Computed values

Crystal & Case & Method & Remark & Result \\
\hline
a-InGaZnO (In:Ga:Zn = 3:2:1) & In atom (bonded to 6 O; 3.42 Å from the defect) at interstitial H (charge +1; as a hydroxyl; nearest metals Ga at 2.4 Å, In at 2.5 Å, In at 2.8 Å, In at 2.9 Å and In at 3.0 Å) & HSE06 on r2SCAN geometries & such values missed their lab check, which had only other elements; a learned potential made the glass & ¹¹⁵In nuclear quadrupole coupling constant (C_Q) 193 MHz \\
a-InGaZnO (In:Ga:Zn = 2:3:1) & In atom (bonded to 4 O and 1 H; to 5 O without the defect; 2.13 Å from the defect) at an O vacancy holding one H (charge +1; as H on metal; the missing O was bonded to 3 In; nearest metals In at 2.0 Å, In at 2.1 Å, In at 2.4 Å, Ga at 3.1 Å and Zn at 3.3 Å) & LAK on r2SCAN geometries & such values missed their lab check, which had only other elements; a learned potential made the glass & ¹¹⁵In nuclear quadrupole coupling constant (C_Q) 107 MHz \\
amorphous indium zinc oxide with an atomic In:Zn ratio of 2:1 & In atom (bonded to 5 O and 1 H; to 6 O without the defect; 2.08 Å from the defect) at an O vacancy holding one H (charge +1; as H on metal; the missing O was bonded to 3 In and 1 Zn; nearest metals In at 2.0 Å, Zn at 2.2 Å, In at 2.2 Å, In at 2.7 Å and Zn at 3.3 Å) & LAK on r2SCAN geometries & such values missed their lab check, which had only other elements; a learned potential made the glass & ¹¹⁵In nuclear quadrupole coupling constant (C_Q) 147 MHz \\
a-InGaZnO (In:Ga:Zn = 3:1:1) & In atom (bonded to 5 O; 3.37 Å from the defect) at an O vacancy with one H 3.9 Å away (charge -1; as H on metal; the missing O was bonded to 2 In and 1 Zn; the metals nearest to the vacant site are Ga at 1.1 Å, Zn at 1.8 Å, Zn at 2.0 Å, In at 3.3 Å and Zn at 3.4 Å) & r²SCAN & such values missed their lab check, which had only other elements; a learned potential made the glass; it may ionize in a larger cell; metals trap two of the electrons, and in HSE06 such forms are almost never as stable as charge +1 & ¹¹⁵In nuclear quadrupole coupling constant (C_Q) 222 MHz; asymmetry η$_Q$ of the quadrupole coupling tensor 0.72 \\
a-InGaZnO (In:Ga:Zn = 5:1:3) & In atom (bonded to 6 O at 2.12 to 2.36 Å), pristine, quenched model 5 & LAK on r2SCAN geometries & such values missed their lab check, which had only other elements; a learned potential made the glass & ¹¹⁵In nuclear quadrupole coupling constant (C_Q) 112 MHz \\
In$_2$O$_3$ in the amorphous state & In atom (bonded to 6 O; 3.44 Å from the defect) at an O vacancy with one H 2.8 Å away (charge -1; as H on metal; the missing O was bonded to 4 In; the metals nearest to the vacant site are In at 1.8 Å, In at 2.1 Å, In at 2.1 Å, In at 2.6 Å and In at 3.7 Å) & LAK on r2SCAN geometries & such values missed their lab check, which had only other elements; a learned potential made the glass; it may ionize in a larger cell; metals trap two of the electrons, and in HSE06 such forms are almost never as stable as charge +1 & ¹¹⁵In nuclear quadrupole coupling constant (C_Q) 181 MHz \\
amorphous indium zinc oxide with an atomic In:Zn ratio of 5:1 & In atom (bonded to 6 O at 2.10 to 2.29 Å) (the higher in coupling of 2 such), pristine, quenched model 6 & r2SCAN with semicore states & such values missed their lab check, which had only other elements; a learned potential made the glass; the sign means little, as η is near 1 & ¹¹⁵In nuclear quadrupole coupling constant (C_Q) 120 MHz \\
amorphous indium gallium oxide with an atomic In:Ga ratio of 1:2 & In atom (with a share of the trapped electrons; neighbours O at 2.12, 2.14 and 2.16 Å; nearest metal Ga at 2.74 Å; 1.78 Å from the defect) at an O vacancy (charge 0; the missing O was bonded to 2 In and 1 Ga; nearest metals In at 1.8 Å, Ga at 1.8 Å, In at 2.5 Å, Ga at 3.6 Å and Ga at 3.6 Å) & LAK on r2SCAN geometries & such values missed their lab check, which had only other elements; a learned potential made the glass & ¹¹⁵In nuclear quadrupole coupling constant (C_Q) -274 MHz; asymmetry η$_Q$ of the quadrupole coupling tensor 0.51 \\
a-InGaZnO (In:Ga:Zn = 1:4:1) & In atom (bonded to 5 O; 3.46 Å from the defect) at interstitial H (charge -1; as H on metal; nearest metals Ga at 1.6 Å, Zn at 2.7 Å, Ga at 3.1 Å, Ga at 3.2 Å and Zn at 3.3 Å) & r²SCAN & such values missed their lab check, which had only other elements; a learned potential made the glass; usually not the lowest form at this charge & ¹¹⁵In nuclear quadrupole coupling constant (C_Q) -253 MHz; asymmetry η$_Q$ of the quadrupole coupling tensor 0.86 \\
amorphous indium gallium oxide with an atomic In:Ga ratio of 3:1 & In atom (bonded to 6 O; 2.61 Å from the defect) at interstitial H (charge -1; as a hydroxyl; nearest metals In at 2.6 Å, In at 2.6 Å, In at 2.9 Å, In at 3.2 Å and In at 3.5 Å) & LAK on r2SCAN geometries & such values missed their lab check, which had only other elements; a learned potential made the glass; metals trap two of the electrons, and in HSE06 such forms are almost never as stable as charge +1 & ¹¹⁵In nuclear quadrupole coupling constant (C_Q) 253 MHz \\
a-InGaZnO (In:Ga:Zn = 10:1:1) & In atom (bonded to 6 O at 2.08 to 2.26 Å), pristine, quenched model 5 & LAK on r2SCAN geometries & such values missed their lab check, which had only other elements; a learned potential made the glass & ¹¹⁵In nuclear quadrupole coupling constant (C_Q) -184 MHz \\
amorphous InGaZnO$_4$ generated with a cooling rate of 3 K/ps & In atom (bonded to 6 O; to 7 O without the defect; 2.60 Å from the defect) at interstitial H (charge +1; as a hydroxyl; nearest metals In at 2.6 Å, In at 2.6 Å, In at 2.6 Å, Zn at 2.7 Å and Zn at 3.0 Å) & r²SCAN & such values missed their lab check, which had only other elements; a learned potential made the glass & ¹¹⁵In nuclear quadrupole coupling constant (C_Q) -153 MHz; asymmetry η$_Q$ of the quadrupole coupling tensor 0.88 \\
amorphous indium zinc oxide with an atomic In:Zn ratio of 1:3 & In atom (bonded to 5 O; 2.87 Å from the defect) at interstitial H (charge -1; as a hydroxyl; nearest metals Zn at 2.5 Å, Zn at 2.6 Å, Zn at 2.7 Å, Zn at 2.7 Å and In at 2.9 Å) & HSE06 on r2SCAN geometries & such values missed their lab check, which had only other elements; a learned potential made the glass; it may ionize in a larger cell; metals trap two of the electrons, and in HSE06 such forms are almost never as stable as charge +1; includes a lasting rearrangement of the glass & ¹¹⁵In nuclear quadrupole coupling constant (C_Q) -163 MHz \\
amorphous indium gallium oxide with an atomic In:Ga ratio of 2:1 & In atom (bonded to 6 O at 2.10 to 2.42 Å), pristine, quenched model 5 & r2SCAN with semicore states & such values missed their lab check, which had only other elements; a learned potential made the glass & ¹¹⁵In nuclear quadrupole coupling constant (C_Q) 207 MHz \\
a-InGaZnO (In:Ga:Zn = 2:1:1) & In atom (bonded to 5 O; 3.22 Å from the defect) at an O vacancy holding one H (charge -1; as H on metal; the missing O was bonded to 1 In, 2 Ga and 1 Zn; nearest metals Ga at 1.6 Å, Ga at 1.6 Å, Zn at 2.1 Å, In at 2.1 Å and In at 3.7 Å) & HSE06 on r2SCAN geometries & such values missed their lab check, which had only other elements; a learned potential made the glass; it may ionize in a larger cell; metals trap two of the electrons, and in HSE06 such forms are almost never as stable as charge +1 & ¹¹⁵In nuclear quadrupole coupling constant (C_Q) -167 MHz \\
amorphous In-Zn oxide (In:Zn = 1:2) & In atom (bonded to 5 O; to 6 O without the defect; 2.47 Å from the defect) at an O vacancy (charge +2; the missing O was bonded to 1 In and 3 Zn; nearest metals Zn at 1.8 Å, In at 2.5 Å, Zn at 2.5 Å, Zn at 2.6 Å and In at 3.3 Å) & HSE06 on r2SCAN geometries & such values missed their lab check, which had only other elements; a learned potential made the glass; includes a lasting rearrangement of the glass & ¹¹⁵In nuclear quadrupole coupling constant (C_Q) 85 MHz \\
a-InGaZnO (In:Ga:Zn = 2:1:3) & In atom (bonded to 6 O at 2.09 to 2.47 Å), pristine, quenched model 6 & r2SCAN with semicore states & such values missed their lab check, which had only other elements; a learned potential made the glass; the sign means little, as η is near 1 & ¹¹⁵In nuclear quadrupole coupling constant (C_Q) 136 MHz \\
amorphous indium zinc oxide with an atomic In:Zn ratio of 1:5 & In atom (bonded to 4 O and 2 H; to 5 O without the defect; 1.92 Å from the defect) at an O vacancy holding two H (charge 0; as two H on metals; the missing O was bonded to 2 In and 2 Zn; nearest metals Zn at 1.9 Å, In at 2.2 Å, In at 2.5 Å, Zn at 2.7 Å and Zn at 3.6 Å) & HSE06 on r2SCAN geometries & such values missed their lab check, which had only other elements; a learned potential made the glass & ¹¹⁵In nuclear quadrupole coupling constant (C_Q) 225 MHz \\
amorphous In-Ga-Zn oxide (In:Ga:Zn = 2:1:2) & In atom (neighbours O at 2.10, 2.10, 2.15, 2.27, 2.34 and 2.34 Å; nearest metal Zn at 2.89 Å; 3.76 Å from the defect) at interstitial H (charge +1; as a hydroxyl; nearest metals Zn at 2.5 Å, Ga at 2.5 Å, Zn at 2.5 Å, In at 2.7 Å and In at 2.7 Å) & HSE06 on r2SCAN geometries & such values missed their lab check, which had only other elements; a learned potential made the glass; includes a lasting rearrangement of the glass & ¹¹⁵In nuclear quadrupole coupling constant (C_Q) -290 MHz; asymmetry η$_Q$ of the quadrupole coupling tensor 0.59 \\
a-InGaZnO (In:Ga:Zn = 1:1:2) & In atom (bonded to 6 O at 2.10 to 2.54 Å), pristine, quenched model 7 & LAK on r2SCAN geometries & such values missed their lab check, which had only other elements; a learned potential made the glass & ¹¹⁵In nuclear quadrupole coupling constant (C_Q) -244 MHz \\
amorphous indium gallium oxide with an atomic In:Ga ratio of 1:1 & In atom (bonded to 6 O at 2.07 to 2.32 Å), pristine, quenched model 5 & LAK on r2SCAN geometries & such values missed their lab check, which had only other elements; a learned potential made the glass & ¹¹⁵In nuclear quadrupole coupling constant (C_Q) -278 MHz \\
amorphous indium gallium oxide with an atomic In:Ga ratio of 1:5 & In atom (bonded to 5 O at 2.08 to 2.27 Å), pristine, quenched model 6 & LAK on r2SCAN geometries & such values missed their lab check, which had only other elements; a learned potential made the glass & ¹¹⁵In nuclear quadrupole coupling constant (C_Q) -110 MHz \\
a-InGaZnO (In:Ga:Zn = 1:2:1) & In atom (bonded to 6 O; 3.18 Å from the defect) at an O vacancy with one H 3.9 Å away (charge -1; as H on metal; the missing O was bonded to 1 In, 2 Ga and 1 Zn; the metals nearest to the vacant site are Ga at 1.8 Å, In at 2.0 Å, In at 2.2 Å, Zn at 2.5 Å and In at 3.2 Å) & HSE06 on r2SCAN geometries & such values missed their lab check, which had only other elements; a learned potential made the glass; the structure isn't a minimum in HSE06; metals trap two of the electrons, and in HSE06 such forms are almost never as stable as charge +1 & ¹¹⁵In nuclear quadrupole coupling constant (C_Q) -277 MHz \\
amorphous indium zinc oxide with an atomic In:Zn ratio of 1:1 & In atom (bonded to 5 O; 3.02 Å from the defect) at interstitial H (charge -1; as a hydroxyl; nearest metals Zn at 2.3 Å, In at 2.5 Å, Zn at 2.5 Å, Zn at 2.7 Å and In at 3.0 Å) & LAK on r2SCAN geometries & such values missed their lab check, which had only other elements; a learned potential made the glass; it may ionize in a larger cell; metals trap two of the electrons, and in HSE06 such forms are almost never as stable as charge +1; includes a lasting rearrangement of the glass; the sign means little, as η is near 1 & ¹¹⁵In nuclear quadrupole coupling constant (C_Q) -251 MHz \\